DFT results

DFT (r2SCAN) gives Ruddlesden–Popper Sr4Ti3O10 (+1.6% equibiaxial strain in (110)) an out-of-plane strain normal to (110) of -0.937 %.
r2SCAN+SOC gives tetragonal Mo-W-Al compound MoWAl (I4mm) a theoretical E_gap of 0.00 eV.